Calculated properties

Compound, Space group, Functional, Result
ZrS2Br2, C2/m, PET-OMat-S+D3(BJ) (machine-learned potential), modulus of rigidity (Hill average) 12.65 GPa; VRH Young's modulus 31.83 GPa; polycrystalline Poisson's ratio ν (Hill average) 0.258
ordered Mg0.5Zn0.5Se0.75Te0.25, C2, MACE-MPA-0 (machine-learned potential), modulus of rigidity (Hill average) 19.58 GPa; VRH Young's modulus 51.57 GPa; polycrystalline Poisson's ratio ν (Hill average) 0.317; longitudinal wave speed cL in a polycrystal 4.180 km s⁻¹; transverse wave speed cT in a polycrystalline solid 2.163 km s⁻¹; Debye temperature ΘD from the average sound velocity 240.3 K
LuHfSbO6, P312, PBEsol, modulus of rigidity (Hill average) 77.00 GPa; VRH Young's modulus 198.6 GPa; C11 301.1 GPa; C12 139.2 GPa; C13 107.5 GPa
ScSiTe3, P-31m, PET-OMat-S+D3(BJ) (machine-learned potential), modulus of rigidity (Hill average) 20.31 GPa; VRH Young's modulus 49.00 GPa; C11 77.47 GPa; C12 18.37 GPa; C13 10.56 GPa; C33 35.85 GPa
KNa2Au3Sb2, R-3m, PBEsol, modulus of rigidity (Hill average) 15.97 GPa; VRH Young's modulus 40.73 GPa; C11 52.56 GPa; C12 24.15 GPa; C13 18.53 GPa; C33 45.96 GPa
NbAsP, C2/m, PET-OMAD-S (machine-learned potential), modulus of rigidity (Hill average) 75.98 GPa; VRH Young's modulus 191.0 GPa; polycrystalline Poisson's ratio ν (Hill average) 0.257; longitudinal wave speed cL in a polycrystal 5.956 km s⁻¹; transverse wave speed cT in a polycrystalline solid 3.408 km s⁻¹; Debye temperature ΘD from the average sound velocity 439.9 K
HgCa2P2, I4/mmm, PET-OMat-S (machine-learned potential), modulus of rigidity (Hill average) 14.47 GPa; VRH Young's modulus 38.57 GPa; C11 74.63 GPa; C12 28.39 GPa; C13 9.02 GPa; C33 104.5 GPa
ordered Hg0.25Zn0.75S0.75Se0.25, R3m, PET-OMAD-S (machine-learned potential), modulus of rigidity (Hill average) 25.98 GPa; VRH Young's modulus 69.02 GPa; C11 105.0 GPa; C12 47.14 GPa; C13 43.78 GPa; C33 125.4 GPa